First-principles data

At the AM05 level, the point defect In(Al) in Sr2PdZnAl6 (space group #148) (1 out of 24) (remark: doubtful: it includes the strain energy of another functional's geometry) shows an energy of substitution of 0.22 eV.
At the r²SCAN level, Cu substituting for Au in LiAuP2 (space group Cc) (1 in 10) shows an energy of substitution of 0.64 eV.
According to r²SCAN, the point defect Au(Hg) (site 1 of 2) in ordered Mg0.2Cd0.4Hg0.4Te (space group #8) (1 out of 6) has an energy of substitution of 0.93 eV.
At the rev-vdW-DF2 level, the point defect Ba(Sr) (14-fold site) in Sr10Si10O (space group #12) (1 out of 20) (remark: doubtful: it includes the strain energy of another functional's geometry) shows an energy of substitution of 0.86 eV.